Computed values

Task: estimate the HSE06 ΔSCF on r2SCAN+rVV10 geometries result for a surface In atom (bonded to 5 O, and to N of the adsorbate; 1.0 Å below the adsorbate-free surface's top heavy atom; one of 2 alike) beside intact adsorbed Hf(NMe2)4 on bare bixbyite In2O3(111) (coverage 0.56 per nm²) (remark: its lab check passed, but had no case like this; its calibration, in a metal, may not carry over).
Answer: In 3d5/2 binding energy (referenced to the vacuum level of the adsorbate-free surface, calibrated to one measured line) 449.47 eV

Task: estimate the r2SCAN ΔSCF on r2SCAN+rVV10 geometries result for a surface In atom (bonded to 3 P, and to O of the adsorbate; 0.5 Å below the adsorbate-free surface's top heavy atom) beside intact adsorbed H2O2 on clean InP(110) (coverage 0.68 per nm²) (remark: its lab check passed, but had no case like this; its calibration, in a metal, may not carry over; at best metastable, as a reacted form is lower).
Answer: In 3d5/2 binding energy (referenced to the vacuum level of the adsorbate-free surface, calibrated to one measured line) 449.36 eV